Simulation summary

Al3PAs2 (P3m1), (11-20) surface, 5.9 Å film by DFT-PBEsol → electron affinity 5.18 eV
hexagonal Na3Sb (P63/mmc, hexagonal), (0001) surface, t_film = 14.3 Å by HSE06@PBE → electron affinity 2.06 eV [experimental value: Na3Sb (hexagonal, P63/mmc): electron affinity 2.5 eV (n-type photocathode)]
HfTiO4 (C2/m), (100) surface, 12.1 Å film by DFT-PBEsol → electron affinity 4.36 eV
β-Li2SO4 (P21/c, monoclinic), (001) surface, t_film = 7.9 Å by HSE06@PBE → electron affinity 0.85 eV